Calculated properties

a-InGaZnO4 model prepared by cooling at 270 K/ps, O atom (bonded to 1 In and 2 Ga; 2.68 Å from the defect) at an O vacancy holding one H (charge -1; as H on metal; the missing O was bonded to 2 In and 1 Zn; nearest metals In at 1.9 Å, In at 2.0 Å, In at 2.6 Å, Ga at 3.2 Å and Ga at 3.3 Å) | LAK on r2SCAN geometries (remark: such values missed their lab check; a learned potential made the glass; metals trap two of the electrons, and in HSE06 such forms are almost never as stable as charge +1; includes a lasting rearrangement of the glass) | quadrupole coupling C_Q of ¹⁷O: 4.62 MHz